Computed values

- NbH (space group R-3m), (01-12) surface: r²SCAN+D4 surface energy 1.60 J/m²
- Rb3Cu5Se5 (space group P4/nmm): r²SCAN+rVV10 formation energy -0.65 eV per atom